First-principles data

Fe8Ni (C2/m), (33-2) surface; r2SCAN meta-GGA; WF 4.13 eV
Li2CdGeO4 (Pmn21); r2SCAN meta-GGA; ΔHf -1.94 eV per atom
CsCl-type CaPd (221); r2SCAN meta-GGA; WF 3.02 eV
olivine-type LiMnAsO₄; r²SCAN+U; maximum local moment m_max 4.24 μ_B; saturation magnetization 0.00 T; energy by which FM order is favored over the best competing order -14 meV per magnetic atom